First-principles data

fcc Rh Σ33(714)/[112̄] symmetric tilt boundary by DFT (r2SCAN) (remark: not checked against measurements; the work of separation may be too high; may not be converged) -> W_sep (work of separation) 3.96 J/m2
(101̄3) symmetric tilt boundary about the [12̄10] axis in hexagonal close-packed Os by DFT (r2SCAN) (remark: not checked against measurements) -> W_sep (work of separation) 6.88 J/m2
(311) twin boundary of C11b-WSi₂ by DFT (PBEsol) (remark: not checked against measurements) -> W_sep (work of separation) 3.66 J/m2
Σ99 (557)[1-10] symmetric tilt grain boundary in rock-salt MgO by DFT (r2SCAN) (remark: not checked against measurements) -> W_sep (work of separation) 3.15 J/m2
the (32-52) twin boundary in hcp Hf by DFT (r2SCAN) (remark: not checked against measurements; a lower structure may exist; the work of separation may be too high; may not be converged; may depend on the cell's size; the boundary is a wide layer) -> W_sep (work of separation) 3.33 J/m2
(111̄)/(1̄1̄5)[11̄0] Σ3 asymmetric tilt GB in CsCl-structured IrAl by DFT (r2SCAN) (remark: not checked against measurements) -> W_sep (work of separation) 4.27 J/m2
the fcc Cu(111) / 6.8 N atoms per nm² / hcp Ru(0001) junction, listed from the bottom up, matched at 13:12 surface cells, strained by up to 1.4%, each crystal's close-packed rows turned from the last one's by 16° by DFT (r2SCAN) (remark: this method missed its lab check; an idealized interface) -> work of separation W_sep at the weakest plane 2.15 J/m2
Σ3 (11 11 1̄)/(115)[11̄0] ATGB in fcc Al by RPBE (remark: not checked against measurements) -> W_sep (work of separation) 1.52 J/m2
the Σ59 (553)[1-10] symmetric tilt grain boundary in fluorite CoSi2 by DFT (PBEsol) (remark: not checked against measurements; may include another fault beside the boundary; a lower structure may exist; may depend on the cell's size) -> W_sep (work of separation) 2.85 J/m2
the Σ99 (557)[1-10] symmetric tilt grain boundary in fcc Ir by DFT (r2SCAN) (remark: not checked against measurements; a lower structure may exist) -> W_sep (work of separation) 4.07 J/m2
(20-23)[1-210] symmetric tilt grain boundary in AlB2-type TiB2 by RPBE (remark: not checked against measurements; the cut leaves faces that lie above the crystal's plain ones) -> W_sep (work of separation) 4.34 J/m2
(303̄1) symmetric tilt boundary about the [12̄10] axis in hexagonal close-packed Re by DFT (r2SCAN) (remark: not checked against measurements; may depend on the cell's size) -> W_sep (work of separation) 5.32 J/m2